monoclinic HfO2 (P21/c), S on O's site next to a vacancy of O, charge +1, spin 1/2, on the O site with 3 Hf at a mean 2.08 Å and the O site with 3 Hf at a mean 2.08 Å, about C1 symmetry, nucleus: Hf with 5 O at 2.07 to 2.16 Å and 1 S at 2.37 Å, 3.56 Å from the atom with the most spin / DD-PBE0 on HSE06 geometries (remark: hardly checked against measurements for such a metal; the orbital term is left out, and may be large; the isotropic part lacks core polarization) / ¹⁷⁷Hf Fermi contact hyperfine interaction: 8.59 MHz / axial part (A∥ − A_iso)/2 of the ¹⁷⁷Hf hyperfine tensor: 5.01 MHz